Relaxed structures from a DFT study of an O vacancy near the interface of orthorhombic HfO2(100) on amorphous SiO2

They can include metastable forms and reference structures, such as a clean host or a free molecule. Learned potentials proposed many of the starting structures, and made any amorphous part.

A periodic cell (Hf100O347Si74, charge +1, net moment 1 μB), relaxed in HSE06:
521
Lattice="11.312 11.2991 0 -11.2096 11.2991 0 0 0 25.829" pbc="T T T"
O -1.612 7.973 0.013
O -0.091 10.222 0.041
O -1.57 19.273 0.013
O -0.049 21.526 0.039
O -4.49 12.376 0.146
O 2.872 6.013 0.155
O -6.324 7.644 0.213
O 4.937 7.65 0.218
O 6.762 12.384 0.157
O 2.919 17.312 0.165
O 0.343 6.764 0.325
O -4.022 8.841 0.259
O 7.236 8.847 0.269
O -1.934 13.21 0.296
O 9.321 13.216 0.304
O 0.384 18.064 0.326
O -8.817 10.918 0.378
O 2.451 10.921 0.389
O -6.341 15.446 0.437
O 4.912 15.443 0.435
Hf -8.808 13.133 0.942
Hf 2.455 13.137 0.939
Hf 1.136 16.256 0.947
Hf -2.181 4.118 0.955
Hf 1.091 4.959 0.956
Hf -2.134 15.415 0.953
Hf -7.715 9.29 1.069
Hf 3.548 9.294 1.084
Hf -0.004 8.572 1.188
Hf -4.45 10.681 1.248
Hf 0.041 19.874 1.185
Hf 4.617 5.882 1.281
Hf 6.806 10.688 1.256
Hf 4.671 17.179 1.281
Hf -3.062 7.379 1.399
Hf -0.782 11.907 1.429
Hf 10.474 11.91 1.431
Hf -5.324 14.089 1.357
Hf 5.932 14.093 1.362
Hf -3.017 18.679 1.404
O -2.5 10.704 1.751
O 8.756 10.709 1.756
O -6.984 12.9 1.781
O 4.275 12.899 1.787
O -0.343 15.002 1.849
O -0.39 3.703 1.852
O -4.705 6.186 1.879
O 1.857 8.427 1.902
O -4.661 17.488 1.886
O 1.904 19.731 1.893
O 0.943 1.092 2.447
O 2.02 3.391 2.444
O -5.943 10.054 2.389
O 5.322 10.054 2.404
O 0.999 12.391 2.448
O -3.535 14.622 2.424
O 7.728 14.623 2.427
O 2.069 14.694 2.431
O -2.4 5.592 2.577
O -7.107 7.881 2.634
O -1.368 7.902 2.554
O 4.157 7.878 2.645
O -2.355 16.891 2.577
O -1.32 19.204 2.553
O 3.225 5.564 2.662
O -0.26 10.189 2.672
O -4.741 12.312 2.722
O 6.518 12.314 2.725
O 3.278 16.867 2.662
O -0.215 21.49 2.671
O 0.73 6.118 2.949
O 0.779 17.42 2.944
O -3.776 8.64 2.983
O 7.484 8.634 2.995
O -8.241 10.684 3.016
O 3.025 10.677 3.023
O 5.352 15.287 3.044
O -1.487 1.623 3.115
O -1.436 12.921 3.111
O -5.909 15.28 3.051
Hf 0.267 2.836 3.607
Hf -4.224 5.092 3.638
Hf 2.423 7.293 3.607
Hf -6.616 11.807 3.585
Hf 4.649 11.807 3.595
Hf 0.319 14.136 3.601
Hf -4.177 16.393 3.642
Hf 2.47 18.594 3.598
Hf -2.015 9.656 3.701
Hf 9.239 9.659 3.704
Hf -5.622 8.555 3.945
Hf 3.43 4.052 4.013
Hf -0.987 6.275 4.011
Hf 5.637 8.555 3.961
Hf -9.998 10.834 3.966
Hf 1.269 10.831 3.97
Hf -3.283 13.107 4.012
Hf 7.976 13.106 4.015
Hf 3.476 15.353 4.006
Hf -0.94 17.578 4.006
O -0.947 4.223 4.525
O -5.45 6.5 4.477
O 5.806 6.497 4.491
O 1.261 8.746 4.507
O -3.179 11.057 4.527
O 8.077 11.057 4.534
O -7.713 13.26 4.463
O 3.544 13.26 4.462
O -0.9 15.524 4.518
O 1.311 20.051 4.503
O 0.519 1.281 5.014
O -1.716 8.072 5.046
O -6.202 10.315 5
O 5.054 10.316 5.019
O 0.573 12.579 5.013
O -1.672 19.375 5.046
O 2.749 5.801 5.119
O -3.927 14.855 5.054
O 7.334 14.856 5.056
O 2.797 17.103 5.108
O 1.683 3.531 5.229
O -2.817 5.804 5.198
O -7.326 8.049 5.231
O 3.933 8.051 5.246
O -0.577 10.333 5.244
O 1.729 14.834 5.209
O -2.77 17.107 5.198
O -0.53 21.637 5.247
O -5.038 12.596 5.317
O 6.216 12.594 5.308
O 0.181 6.505 5.731
O -4.325 8.791 5.67
O 6.927 8.792 5.683
O -8.797 11.047 5.708
O 2.462 11.039 5.717
O -6.549 15.547 5.739
O 4.711 15.547 5.718
O 0.228 17.813 5.72
O -2.068 13.322 5.751
O 9.188 13.321 5.755
Hf 0.089 8.592 6.25
Hf 0.131 19.897 6.246
Hf -2.185 4.069 6.275
Hf 4.552 6.322 6.265
Hf -4.422 10.843 6.253
Hf 6.827 10.85 6.266
Hf -8.911 13.082 6.256
Hf 2.358 13.088 6.256
Hf -2.129 15.371 6.268
Hf 4.612 17.616 6.253
Hf -3.163 7.395 6.573
Hf -7.621 9.633 6.578
Hf 3.641 9.636 6.606
Hf -0.869 11.924 6.579
Hf 10.377 11.924 6.593
Hf 5.891 14.165 6.647
Hf 1.416 16.414 6.637
Hf -3.115 18.701 6.575
Hf 1.365 5.11 6.654
Hf -5.37 14.162 6.652
O -4.854 6.21 7.101
O 1.922 8.508 7.14
O -4.812 17.507 7.114
O 1.968 19.823 7.126
O -0.355 3.956 7.169
O -2.612 10.801 7.168
O 8.643 10.783 7.168
O -7.096 13.04 7.179
O 4.171 13.031 7.182
O -0.302 15.261 7.16
O 0.831 1.14 7.578
O -1.385 7.926 7.629
O -5.871 10.201 7.612
O 5.4 10.196 7.644
O 0.891 12.435 7.576
O -1.343 19.237 7.626
O 3.152 5.634 7.697
O -3.599 14.727 7.696
O 7.665 14.724 7.703
O 3.199 16.944 7.675
O -2.504 5.663 7.812
O -6.993 7.944 7.824
O -0.25 10.172 7.793
O -2.454 16.966 7.804
O -0.201 21.477 7.802
O 4.268 7.937 7.851
O 6.555 12.45 7.947
O 2.049 14.679 7.901
O 1.99 3.384 7.951
O -4.712 12.449 7.953
O -3.746 8.536 8.313
O 7.504 8.512 8.338
O 0.824 17.549 8.333
O -1.519 1.737 8.42
O 0.781 6.227 8.356
O -8.192 10.778 8.354
O 3.075 10.773 8.366
O -1.446 13.038 8.403
O 5.297 15.243 8.409
O -5.966 15.228 8.477
Hf -2.043 9.69 8.845
Hf 2.553 18.706 8.848
Hf 0.168 2.869 8.927
Hf -4.332 5.193 8.875
Hf 2.507 7.388 8.873
Hf 9.197 9.698 8.855
Hf -6.504 11.923 8.909
Hf 4.779 11.931 8.933
Hf 0.262 14.173 8.913
Hf -4.283 16.513 8.866
Hf -10.037 10.791 9.134
Hf 1.227 10.779 9.133
Hf -1.079 6.388 9.167
Hf -5.572 8.664 9.236
Hf -1.032 17.695 9.153
Hf 3.404 4.013 9.345
Hf 5.681 8.657 9.285
Hf -3.262 13.186 9.279
Hf 7.949 13.214 9.329
Hf 3.475 15.324 9.32
O 1.219 8.725 9.65
O 5.65 6.534 9.701
O -5.573 6.577 9.661
O 1.286 20.051 9.659
O -0.987 4.325 9.821
O -0.924 15.628 9.795
O -2.978 11.21 9.944
O 8.258 11.215 9.955
O -7.671 13.256 9.969
O 3.577 13.253 9.968
O 0.642 1.224 10.085
O 0.688 12.52 10.081
O -1.684 8.132 10.215
O -6.088 10.423 10.191
O 5.145 10.424 10.231
O 2.782 17.118 10.23
O -1.642 19.433 10.213
O 2.745 5.796 10.282
O -0.579 10.336 10.336
O -0.529 21.639 10.332
O -2.88 5.953 10.367
O -3.91 14.983 10.35
O 7.318 14.999 10.38
O -2.832 17.244 10.364
O -7.382 8.167 10.489
O 3.881 8.161 10.532
O -5 12.706 10.592
O 6.212 12.743 10.591
O 1.658 14.836 10.588
O 1.608 3.53 10.651
O -4.266 8.931 10.923
O 0.013 6.536 11.007
O 6.973 8.918 10.951
O 4.692 15.599 11.028
O 0.052 17.832 10.994
O -2.163 2.203 11.14
O 2.253 10.814 11.099
O -8.922 10.874 11.141
O -2.101 13.511 11.124
O -6.609 15.517 11.225
Hf 0.139 8.632 11.423
Hf 4.51 17.685 11.395
Hf 0.163 19.928 11.413
Hf -2.274 4.265 11.469
Hf 4.431 6.39 11.468
Hf -9.05 12.894 11.495
Hf 2.221 12.854 11.481
Hf -2.155 15.572 11.459
Hf -4.537 10.869 11.625
Hf 6.705 10.924 11.645
Hf -1.265 11.713 11.645
Hf 9.98 11.702 11.646
Hf -3.035 7.536 11.808
Hf 1.31 16.566 11.825
Hf -3.004 18.835 11.82
Hf 1.223 5.259 11.884
Hf -5.177 14.307 11.871
O -4.895 6.379 12.128
O 6.363 6.359 12.139
Hf 5.933 14.335 12.078
O 1.834 8.202 12.278
Hf -7.916 9.437 12.27
Hf 3.339 9.49 12.289
O 1.862 19.505 12.264
O -0.493 4 12.517
O -0.375 15.292 12.481
O 0.264 1.489 12.577
O 8.431 11.039 12.571
O -2.85 11.107 12.573
O 0.336 12.788 12.576
O 3.092 17.112 12.805
O 3.023 5.748 12.9
O -1.388 8.164 12.863
O -0.322 10.298 12.904
O 3.522 12.294 12.917
O -2.433 17.093 12.948
O -1.344 19.464 12.862
O -0.25 21.588 12.895
O -2.515 5.806 12.954
O -6.163 10.545 12.985
O -7.708 12.661 12.992
O -6.641 7.789 13.106
O 5.17 10.355 13.055
O 6.133 12.56 13.096
O -3.769 15.119 13.142
O 4.606 7.72 13.16
O -5.154 12.782 13.189
O 1.954 14.582 13.224
O 7.478 15.119 13.187
Si 0.183 2.853 13.413
O 1.771 3.327 13.352
Si 0.344 14.173 13.383
Si -5.169 7.258 13.528
O 7.286 8.242 13.539
O -3.994 8.312 13.485
Si 6.092 7.213 13.559
O 4.582 14.705 13.553
Si -6.443 11.975 13.748
O 0.879 17.145 13.739
O 0.772 5.915 13.757
Si 4.833 11.813 13.75
Si -0.954 9.266 13.999
Si -0.89 20.563 13.993
Si -3.484 5.165 14.11
O -8.542 9.877 14.121
Si -3.408 16.439 14.091
O 2.712 9.866 14.154
Si 2.239 6.139 14.347
Si 2.352 17.421 14.289
Si 3.213 14.803 14.357
Si 2.97 3.496 14.531
O -4.803 6.046 14.578
O -4.756 17.267 14.578
O -0.421 2.611 14.841
O 0.321 8.726 14.808
O -0.211 13.992 14.835
O 0.388 20.004 14.789
O -2.089 9.6 15.099
O 9.201 9.606 15.108
O 2.949 16.181 15.145
O 2.631 18.747 15.137
Si 1.958 20.227 15.129
O 2.552 7.457 15.19
Si 1.889 8.941 15.168
O 2.719 4.897 15.289
O -2.609 4.992 15.447
O -6.518 12.028 15.379
O 4.795 11.98 15.373
O 2.876 13.635 15.429
O -2.535 16.262 15.432
O -8.514 13.612 15.603
O -10.886 11.577 15.967
O 0.396 11.607 15.956
Si -0.335 1.724 16.193
Si -0.211 13.079 16.167
Si 4.114 13.125 16.332
O -1.794 7.358 16.41
Si -7.188 13.119 16.398
O -1.745 18.639 16.387
O -1.769 12.896 16.544
O -6.268 14.472 16.519
O 5.036 14.467 16.488
Si -2.092 8.945 16.598
O -9.424 9.531 16.646
O 9.445 12.795 16.638
Si -2.011 20.228 16.597
Si -1.908 5.777 16.692
O 1.8 9.551 16.683
Si -1.847 17.06 16.676
O -0.521 5.014 17.029
O -0.45 16.319 17.022
Si 0.551 10.477 17.13
Si 0.639 21.737 17.125
O -3.805 14.367 17.242
O 0.458 2.615 17.28
O 0.569 13.936 17.289
O 7.467 14.391 17.258
O -3.517 9.15 17.394
O 7.78 9.147 17.4
O -0.851 9.667 17.367
O -0.751 20.911 17.375
Si -5.245 14.9 17.706
Si 6.013 14.91 17.696
O 3.691 12.689 17.838
Si -2.592 13.482 17.798
O -7.542 12.653 17.904
Si 8.631 13.473 17.853
O -2.645 16.862 18.048
Si -0.278 3.805 18.094
O -2.7 5.583 18.066
Si -0.199 15.115 18.089
O -5.174 16.471 18.104
O 6.077 16.484 18.095
O -10.309 11.247 18.479
O 0.863 11.309 18.483
O -3.196 12.258 18.642
O -1.564 14.413 18.644
O -1.637 3.112 18.671
O 7.958 12.305 18.724
Si -4.234 8.916 18.862
Si 7.061 8.907 18.863
Si -3.993 5.818 18.962
O -5.692 14.078 19.018
O 5.537 14.091 18.997
Si -3.924 17.105 18.963
O 5.448 9.059 19.147
O -5.846 9.062 19.159
O 0.617 4.3 19.316
O -4.005 7.385 19.265
O 7.282 7.373 19.262
Si 4.257 13.163 19.303
O 0.673 15.621 19.32
Si -6.963 13.149 19.352
O 1.239 6.87 19.65
O 1.274 18.195 19.67
O -3.514 9.945 19.876
O 7.786 9.929 19.885
Si 0.305 10.919 19.948
O 10.036 11.302 19.907
Si -2.816 11.393 19.946
Si 0.368 22.234 19.931
O 0.529 9.341 20.029
Si 8.454 11.39 19.955
O -1.243 11.24 20.057
O 4.745 11.867 20.106
O 0.539 20.657 20.106
O -6.456 11.864 20.155
Si 1.121 5.41 20.341
O 3.29 13.963 20.346
Si 1.181 16.727 20.347
O -3.855 5.06 20.372
O -8.223 8.715 20.377
O 3.06 8.69 20.355
O -7.935 13.95 20.384
O -3.788 16.351 20.378
Si 1.525 8.204 20.526
Si -6.618 8.778 20.579
Si 4.663 8.78 20.561
Si 1.557 19.521 20.559
O 2.59 5.078 20.886
O 2.66 16.401 20.872
O 1.029 11.727 21.123
O -10.266 11.768 21.12
O -3.276 12.211 21.234
O 5.096 15.627 21.197
O -6.168 15.677 21.189
O -6.109 7.427 21.319
O 5.177 7.443 21.318
O 8.079 12.141 21.308
Si 3.537 3.907 21.409
Si 3.576 15.199 21.39
O 0.159 5.506 21.644
O -6.247 9.899 21.692
O 5.02 9.919 21.66
Si -6.534 11.474 21.727
Si 4.722 11.492 21.683
Si -4.662 15.924 21.665
Si 6.601 15.904 21.658
O 0.222 16.798 21.654
O 1.054 7.922 22.054
O 1.112 19.213 22.088
O -4.039 14.564 22.246
O 7.271 14.552 22.209
O -7.975 11.751 22.334
O 3.305 11.77 22.344
Si -3.999 12.971 22.419
Si 7.291 12.961 22.411
Si -9.545 11.973 22.534
Si 1.73 11.956 22.54
O 5.8 12.359 22.513
O -5.473 12.336 22.585
O -4.79 5.759 22.795
Si 0.441 6.611 22.8
O -4.726 17.081 22.8
Si 0.492 17.898 22.816
Si -5.818 7.012 22.859
Si 5.452 7.033 22.861
O 3.345 3.679 23.007
O 3.364 14.971 22.985
O 1.37 2.143 23.142
O 1.406 13.421 23.145
O 4.078 6.704 23.629
O -10.038 10.889 23.645
O 4.123 17.983 23.633
O -0.911 6.757 23.665
O -5.098 8.204 23.716
O 6.163 8.228 23.72
O 1.249 10.87 23.653
O -0.867 18.049 23.667
O 1.607 6.22 23.833
O -3.117 12.725 23.759
O 8.129 12.726 23.778
O 1.651 17.499 23.852
Si 2.496 2.849 24.112
Si 2.533 14.143 24.103
Si 2.814 6.957 24.639
Si 2.862 18.245 24.642
O -7.908 13.039 24.941
O 3.35 13.044 24.936
O 2.696 19.77 25.147
O 2.645 8.478 25.156
Si -5.392 8.672 25.214
Si 5.867 8.682 25.222
Si -10.12 11.069 25.229
Si 1.152 11.062 25.235
Si -1.113 6.429 25.252
Si -3.3 13.224 25.255
Si 7.952 13.232 25.268
Si -1.072 17.728 25.255
O 1.87 3.571 25.484
O -0.623 4.784 25.512
O 1.91 14.87 25.474
O -0.58 16.083 25.51
O -6.059 10.095 25.606
O 5.199 10.104 25.619
O -3.796 14.718 25.624
O 7.461 14.727 25.632
O 0.582 1.233 25.758
O -2.657 5.886 25.805
O 0.639 12.525 25.757
O -2.614 17.185 25.81
